Simulation summary

amorphous TiO₂ slab with a surface OH density of 4.1 nm⁻² after a single ligand exchange between Ru(EtCp)2 and O-H* giving O-Ru(EtCp)* and HEtCp, reaction Ru(EtCp)* + H2 → RuH* + EtCpH, A = 1.46 nm², P = 10 Pa by transition-state theory on optB88-vdW//r2SCAN+rVV10 (remark: not checked against measurements; a lower path may exist; includes a rearrangement of the surface; one patch of a glass that a learned potential made; the adsorbed molecule has a nearly broken bond; the saddle may be that of another motion; with estimated vibrations) → lg(k/s⁻¹) for the reaction starting from the adsorbed state, 250 °C -25.0
amorphous SiO₂ surface bearing 4.1 OH groups per nm², reaction O-H* + WF6 → O-WF5* + HF at a full inhibitor layer of (dimethylamino)trimethylsilane (bound by SiMe3(NMe2) + H* → SiC3H9* + C2H7N; 2.8 per nm²), A = 1.45 nm², P = 10 Pa by transition-state theory on optB88-vdW//r2SCAN+rVV10 (remark: not checked against measurements; one patch of a glass that a learned potential made; the slab has a lower form; with estimated vibrations) → lg(k/s⁻¹) for the reaction starting from the adsorbed state, 400 °C -3.0
amorphous HfO₂ surface bearing 6.7 OH groups per nm², reaction O-H* + HfCp2Me2 → O-Hf(C5H5)2Me* + CH4 (HfCp2Me2 = bis(cyclopentadienyl)dimethylhafnium) at a full inhibitor layer of butanethiol (bound by BuSH + OH* → C4H9S* + H2O; 3.3 per nm²), A = 1.19 nm², P = 10 Pa by transition-state theory on optB88-vdW//r2SCAN+rVV10 (remark: not checked against measurements; a spectator ligand has slipped on or left its metal; a surface atom is drawn up, over an unknown barrier; an unconfirmed saddle; one patch of a glass that a learned potential made; with estimated vibrations) → lg(k/s⁻¹) for the reaction starting from the adsorbed state, 250 °C -9.6
wurtzite CoO(0001) with 5.7 bridging OH per nm² (a model of cobalt's native oxide), reaction O-H* + Ru(EtCp)2 → O-Ru(EtCp)* + EtCpH (Ru(EtCp)2 = bis(ethylcyclopentadienyl)ruthenium) at a full inhibitor layer of butanethiol (bound by BuSH + OH* → C4H9S* + H2O; 5.7 per nm²), less one molecule per cell,, 1.40 nm² cell, gas at 10 Pa by transition-state theory on HSE06-D3(BJ)//r2SCAN+rVV10 (remark: not checked against measurements; a structure isn't fully relaxed; from a constrained structure, not a true saddle; with estimated vibrations) → lg(k/s⁻¹) for the reaction starting from the adsorbed state, 250 °C -52.5
H-capped silicon (100)-(2×1) surface, one H on each atom of the dimers, reaction HfCp2Cl2 → Hf(C5H5)2Cl* + Cl* (opening one of the surface's Si-Si bonds; HfCp2Cl2 = dichlorobis(cyclopentadienyl)hafnium), A = 1.18 nm², P = 10 Pa by transition-state theory on HSE06-D3(BJ)//r2SCAN+rVV10 (remark: r2SCAN+rVV10 missed its lab check on sticking probabilities; a lower path may exist; the saddle may be that of another motion; with estimated vibrations) → lg(k/s⁻¹) for the reaction starting from the adsorbed state, 250 °C -8.5
bare TiN(100), reaction Ru(chd)(CO)3 → Ru(chd)(CO)2* + CO* (Ru(chd)(CO)3 = tricarbonyl(1,3-cyclohexadiene)ruthenium) at a full inhibitor layer of butanal (bound by butanal → C4H7O* + ½ H2; 5.6 per nm²), less one molecule per cell,, 1.78 nm² cell, gas at 10 Pa by transition-state theory on optB88-vdW//r2SCAN+rVV10 (remark: not checked against measurements; its electronic state is in doubt; with estimated vibrations) → lg(k/s⁻¹) for the reaction starting from the adsorbed state, 250 °C -6.1
Cu₂O(100) slab with 5.6 bridge-bonded OH per nm² (native Cu oxide model), reaction [C5H7O2]* + Ru(EtCp)2 → EtCp* + [C5H7O2]Ru(EtCp)* (Ru(EtCp)2 = bis(ethylcyclopentadienyl)ruthenium) at a full inhibitor layer of acetylacetone (enol) (bound by Hacac + OH* → C5H7O2* + H2O; 2.8 per nm²), A = 1.43 nm², P = 10 Pa by transition-state theory on HSE06-D3(BJ)//r2SCAN+rVV10 (remark: not checked against measurements; from a constrained structure, not a true saddle; the constraint may raise the top; with estimated vibrations) → lg(k/s⁻¹) for the reaction starting from the adsorbed state, 250 °C -22.8
clean (0001) facet of Ru, reaction Ru(dmbd)(CO)3 → Ru(dmbd)(CO)3* (between the inhibitors; Ru(dmbd)(CO)3 = tricarbonyl(2,3-dimethylbutadiene)ruthenium) at a full inhibitor layer of ethanol (bound by EtOH → C2H5O* + ½ H2; 5.7 per nm²), less one molecule per cell,, A = 1.57 nm², P = 10 Pa by transition-state theory on optB88-vdW//r2SCAN+rVV10 (remark: not checked against measurements; from a constrained structure, not a true saddle; the inhibitors move aside, over an unknown barrier; the top may be a constrained point on the way into the layer; with estimated vibrations) → lg(k/s⁻¹) for the reaction starting from the adsorbed state, 250 °C -4.7
clean (110) facet of Mo, reaction Hf(OiPr)4 → Hf(OiPr)3* + OiPr* (Hf(OiPr)4 = tetraisopropoxohafnium), A = 1.54 nm², P = 10 Pa by transition-state theory on rev-vdW-DF2//r2SCAN+rVV10 (remark: this method missed its lab check on sticking probabilities) → lg(k/s⁻¹) for the reaction starting from the adsorbed state, 250 °C 9.0
amorphous Si₂N₂O slab bearing NH₂ (1.7 nm⁻²), OH (3.4 nm⁻²) and NH (3.4 nm⁻²), reaction O-H* + Ru(tmm)(CO)3 → O-Ru(CO)3(tmm·H)* (Ru(tmm)(CO)3 = tricarbonyl(trimethylenemethane)ruthenium) at a full inhibitor layer of (dimethylamino)trimethylsilane (bound by SiMe3(NMe2) + H* → SiC3H9* + C2H7N; 2.5 per nm²), less one molecule per cell,, A = 1.18 nm², P = 10 Pa by transition-state theory on HSE06-D3(BJ)//r2SCAN+rVV10 (remark: not checked against measurements; its edge-sharing tetrahedra may be unusually reactive; one patch of a glass that a learned potential made; the slab has a lower form; with estimated vibrations) → lg(k/s⁻¹) for the reaction starting from the adsorbed state, 250 °C -9.5
amorphous WO3 with 4.1 OH per nm² (a model of tungsten's native oxide), reaction O-[C3H9Si]* + MoCl5 → O-MoCl4* + [C3H9Si]Cl at a full inhibitor layer of (dimethylamino)trimethylsilane (bound by SiMe3(NMe2) + H* → SiC3H9* + C2H7N; 2.7 per nm²), less one molecule per cell,, 1.46 nm² cell, gas at 10 Pa by transition-state theory on HSE06-D3(BJ)//r2SCAN+rVV10 (remark: not checked against measurements; an unconfirmed saddle; one patch of a glass that a learned potential made; with estimated vibrations) → lg(k/s⁻¹) for the reaction starting from the adsorbed state, 400 °C -11.3
bare W(110), reaction [C2H3O2]* + MoOF4 → F* + [C2H3O2]MoOF3* at a full inhibitor layer of acetic acid (bound by AcOH → C2H3O2* + ½ H2; 7.4 per nm²), 1.48 nm² cell, gas at 10 Pa by transition-state theory on rev-vdW-DF2//r2SCAN+rVV10 (remark: not checked against measurements; a higher saddle may lie on the way; each molecule is taken to wait as the bound ion; from a constrained structure, not a true saddle; the adsorbed precursor is ionized, so this holds only at about one per cell; with estimated vibrations) → lg(k/s⁻¹) for the reaction starting from the adsorbed state, 400 °C -8.0
clean (111) facet of Cu, reaction Hf(NMe2)4 → Hf(NMe2)3* + NMe2* (Hf(NMe2)4 = tetrakis(dimethylamido)hafnium) at a full inhibitor layer of acetic acid (bound by AcOH → C2H3O2* + ½ H2; 6.7 per nm²), less one molecule per cell,, A = 1.48 nm², P = 10 Pa by transition-state theory on optB88-vdW//r2SCAN+rVV10 (remark: not checked against measurements; the inhibitors move aside, over an unknown barrier; with estimated vibrations) → lg(k/s⁻¹) for the reaction starting from the adsorbed state, 250 °C 2.8
amorphous Ta₂O₅ surface bearing 4.7 OH groups per nm², reaction Hf(NMe2)4 → Hf(NMe2)3* + NMe2* (Hf(NMe2)4 = tetrakis(dimethylamido)hafnium), A = 1.27 nm², P = 10 Pa by transition-state theory on optB88-vdW//r2SCAN+rVV10 (remark: r2SCAN+rVV10 missed its lab check on sticking probabilities; crowded by its periodic images; one patch of a glass that a learned potential made; the slab has a lower form; with estimated vibrations) → lg(k/s⁻¹) for the reaction starting from the adsorbed state, 250 °C 9.5
amorphous Al₂O₃ surface bearing 7.2 OH groups per nm², reaction O-[C3H9Si]* + MoO2Br2 → O-MoO2Br* + [C3H9Si]Br at a full inhibitor layer of (dimethylamino)trimethylsilane (bound by SiMe3(NMe2) + H* → SiC3H9* + C2H7N; 2.7 per nm²), less one molecule per cell,, A = 1.11 nm², P = 10 Pa by transition-state theory on optB88-vdW//r2SCAN+rVV10 (remark: not checked against measurements; one patch of a glass that a learned potential made; the slab has a lower form; with estimated vibrations) → lg(k/s⁻¹) for the reaction starting from the adsorbed state, 400 °C 1.1
amorphous MoO₃ with 4.1 × 10¹⁴ OH/cm² (model of Mo native oxide), reaction Hf(NMe2)4 → Hf(NMe2)3* + NMe2* (Hf(NMe2)4 = tetrakis(dimethylamido)hafnium) at a full inhibitor layer of acetic acid (bound by AcOH + OH* → C2H3O2* + H2O; 4.1 per nm²), less one molecule per cell,, A = 1.46 nm², P = 10 Pa by transition-state theory on HSE06-D3(BJ)//r2SCAN+rVV10 (remark: not checked against measurements; from a constrained structure, not a true saddle; its electronic state is in doubt; one patch of a glass that a learned potential made; the reference layer relaxed to a lower form; with estimated vibrations) → lg(k/s⁻¹) for the reaction starting from the adsorbed state, 250 °C 6.2
a-Si₃N₄ with 4.3 NH₂/nm² and 4.3 NH/nm², reaction [C2F3O2]* + Ru(tmm)(CO)3 → [C2F3O2]Ru(tmm)(CO)2* + CO (Ru(tmm)(CO)3 = tricarbonyl(trimethylenemethane)ruthenium) at a full inhibitor layer of CF3COOH (bound by CF3COOH + NH2* → C2O2F3* + NH3; 3.4 per nm²), less one molecule per cell,, A = 1.16 nm², P = 10 Pa by transition-state theory on rev-vdW-DF2//r2SCAN+rVV10 (remark: not checked against measurements; an unconfirmed saddle; its edge-sharing tetrahedra may be unusually reactive; one patch of a glass that a learned potential made; the slab has a lower form; with estimated vibrations) → lg(k/s⁻¹) for the reaction starting from the adsorbed state, 250 °C -4.2
bare C54-TiSi2(001), reaction HfCp2Cl2 → Hf(C5H5)Cl2* + C5H5* (with further changes of bonds; HfCp2Cl2 = dichlorobis(cyclopentadienyl)hafnium), 1.57 nm² cell, gas at 10 Pa by transition-state theory on optB88-vdW//r2SCAN+rVV10 (remark: r2SCAN+rVV10 missed its lab check on sticking probabilities; a higher saddle may lie on the way; other bonds change too; the adsorbed molecule has a nearly broken bond; the saddle may be that of another motion; the slab has a lower form) → lg(k/s⁻¹) for the reaction starting from the adsorbed state, 250 °C 12.7
hydroxylated monoclinic ZrO₂(1̄11) facet bearing 4.5 bridging OH groups per square nanometer, reaction aniline → NHPh* + H* (by N-H scission), A = 1.33 nm², P = 10 Pa by transition-state theory on optB88-vdW//r2SCAN+rVV10 (remark: r2SCAN+rVV10 missed its lab check on sticking probabilities; includes a rearrangement of the surface; with estimated vibrations) → lg(k/s⁻¹) for the reaction starting from the adsorbed state, 250 °C 4.6
H-covered Si₀.₅Ge₀.₅(100)-(2×1) in which both atoms of every dimer carry one H each, reaction Ge-H* + PH3 → Ge-PH2* + H2, A = 1.22 nm², P = 10 Pa by transition-state theory on HSE06-D3(BJ)//r2SCAN+rVV10 (remark: r2SCAN+rVV10 missed its lab check on sticking probabilities; one random arrangement of the alloy; with estimated vibrations) → lg(k/s⁻¹) for the reaction starting from the adsorbed state, 250 °C -9.2